Simulation summary

Within r2SCAN+rVV10, Li2MnPO3N in Pmn21 is found to have a magnetic moment of 0.00 μB/atom. ordered MnSe0.5S0.5 in R-3m was studied in HSE06, where its volume equals 18.9 Å³/atom.